{"formula": "VO2", "sg": "No. 87", "xc": "LDA+U", "density of states within about 0.4 eV of the Fermi level [states/eV per atom]": 0.365, "spin polarisation near the Fermi level [%]": 100, "largest spin moment on one atom [μB]": 1.114}
{"formula": "AuB3P3", "sg": "No. 6", "xc": "revPBE", "theoretical band gap [eV]": 0.00}
{"formula": "Rb3ScCl6", "sg": "No. 225", "xc": "BLYP", "theoretical band gap [eV]": 3.91}
{"formula": "Ge2Si9C", "sg": "P3m1", "xc": "PET-MAD-S 1.6 (machine-learned potential)", "shear modulus (Hill average) [GPa]": 56.63, "Young's modulus (Hill average) [GPa]": 141.2, "elastic constant C11 [GPa]": 164.7, "elastic constant C12 [GPa]": 56.12, "elastic constant C13 [GPa]": 47.22, "elastic constant C33 [GPa]": 206.8}